First-principles data

When O₂ on an unsupported h-BN monolayer (molecular adsorption, coverage 0.74 nm⁻²) is calculated with r2SCAN+rVV10 (remark: not checked against measurements), the adsorption energy (negative if bound) is -0.12 eV.
We ran RPBE-D3//r2SCAN+rVV10 on GeF₄/α-cristobalite SiO₂(101), single-silanol density 4.9 nm⁻² (molecular adsorption, coverage 0.61 nm⁻²) (remark: the same calculation in r2SCAN+rVV10 missed its lab check; at best metastable, as a reacted form is lower in r2SCAN+rVV10) and found that its adsorption energy (negative if bound) is -0.29 eV.